Calculated properties

According to r²SCAN+rVV10, the etch step (*O)2Si(OH)2 + HF(g) + HF(g) → (*O)2SiF(OH) + HF(g) + H2O(g) (HF replacing OH, with a second HF as the proton's relay) on α-quartz SiO2(0001) with 9.7 Q2 silanols (OH groups) per nm² (1.44 nm^2 surface supercell) (remark: not checked against measurements) has a total binding energy of the two co-adsorbed molecules before reaction (negative if bound) of -1.17 eV. According to rev-vdW-DF2//r²SCAN+rVV10, the etch step (*N)2(*NH)SiH + HF(g) + NH3(g) → (*N)(*NH)SiHF + *NH + NH3(g) (HF breaking the Si-N back bond (to *N), with NH3 as the proton's relay) on (0001) face of β-Si3N4 carrying 6.0 Si–H and 6.0 NH per nm² (supercell cross-section 1.50 nm²) (remark: not checked against measurements) has a total binding energy of the two coadsorbed reactants relative to the free molecules and surface (negative if bound) of -1.11 eV, a reaction energy from separated reactants to separated products of 0.08 eV, an E(separated products) − E(separated reactants) at the best site found of -0.39 eV and an E(adsorbed products) − E(separated reactants) of -0.23 eV.